Computed values

When the point defect O(Sb) in zinc-blende InSb (No. 216) is calculated with HSE06 hybrid DFT (remark: this charge state isn't settled), the distance from the O atom to its nearest neighbour, In (charge +1) is 2.22 Å and the displacement of the O atom from the lattice site (charge +1) is 0.62 Å. We ran r2SCAN meta-GGA on O on N's site in wurtzite InN (P63mc) and found that its distance from the O atom to its nearest neighbour, In (charge +1) is 2.23 Å and its displacement of the O atom from the lattice site (charge +1) is 0.01 Å.